Within DFT (LDA), Mn substituting for Sc at the Σ3 (112)[1-10] symmetric tilt grain boundary in L12 Al3Sc (0.61 solute atoms per nm²) is found to have a magnetic moment at the Mn solute site of 2.01 μB.

Within DFT (LDA), Mn at the Σ5 (310)[001] symmetric tilt grain boundary in fcc Ir (sitting substitutionally on Ir positions, solute excess counted as 1.07 solute atoms per nm²) is found to have a magnetic moment at the Mn solute site of 3.36 μB.